crystal, space group, system, theory, isotropic on-site force constant of Re [eV/Å²]
zinc-blende GaAs, F-43m, "Re on Ga's site, neutral", r²SCAN, 20.8